Calculated properties

According to r²SCAN, cubic PdSeS [P213, No. 198] (remark: doubtful: it includes the strain energy of another functional's geometry) has an energy of mixing from PdSe2 and PdS2 in the Pa-3 structure of 20.01 meV/atom.

According to r²SCAN, Pd4Se5S3 [R3] (remark: doubtful: the cell and its end members may not have kept one structure) has an energy of mixing from PdSe2 and PdS2 in the Pa-3 structure of 19.08 meV/atom.

According to PBE, rhombohedral Pd4Se3S5 [R3, No. 146] (remark: doubtful: the cell and its end members may not have kept one structure) has an energy of mixing from PdSe2 and PdS2 in the Pa-3 structure of 17.63 meV/atom.